* monoclinic HfO2 [P21/c], Os on Hf's site, net spin 0 μB at charge -2 and 1 μB at charge -3: DD-r2SCAN (remark: a lower electronic state was found; one charge is never the lowest (negative U); the host also self-traps holes; such values missed their lab check) vertical photoluminescence energy for hole capture at charge -3 3.18 eV